At the r2SCAN+rVV10 level, polar orthorhombic (Pca21) Hf0.5Zr0.5O2 with Pb on 9.38% of the cation sites and compensating vacancies on 4.69% of the O sites (stress-free, one quasi-random Zr15Hf14Pb3O61 cell) (remark: not checked against measurements) shows a mean high-frequency relative permittivity of 5.06.